{"formula": "rocksalt HfC", "sg": "#225", "xc": "AM05", "remark": "without LO-TO splitting", "ω_max(Γ) [cm-1]": 454}
{"formula": "CuNiSb2", "sg": "P-3m1", "xc": "DFT-r2SCAN", "density of electronic states g(E) within roughly 0.2 eV on either side of the Fermi level [states/eV per atom]": 0.359, "average Fermi velocity [10⁵ m/s]": 7.576}
{"formula": "YH2Cl", "sg": "#191", "xc": "DFT-PBEsol", "C44 [GPa]": 2.20, "polycrystalline Poisson's ratio ν (Hill average)": 0.342}
{"formula": "GaB2N2Sb", "sg": "P3m1", "xc": "DFT-PBEsol", "density of electronic states g(E) within roughly 0.2 eV on either side of the Fermi level [states/eV per atom]": 0.164}
{"formula": "Cd3Hg3Zn2Se8", "sg": "#35", "case": "(001)-plane biaxial strain: +0.8%", "xc": "DFT-PBEsol", "longest center-to-vertex distance in the Zn coordination polyhedron [Å]": 2.465, "ε_⊥ (normal to the (001) plane) [%]": -1.168}
{"formula": "CdSnSeTe", "sg": "#25", "xc": "PBE+D3(BJ)", "calculated bandgap [eV]": 0.00}
{"formula": "CsInMoS4", "sg": "#216", "xc": "DFT-PBEsol", "hole eff. mass (directional harmonic avg.) [mₑ]": 0.834}
{"formula": "Al6Se5S", "case": "ultrathin sheet", "xc": "HSEsol", "calculated direct gap E_g,dir [eV]": 2.752}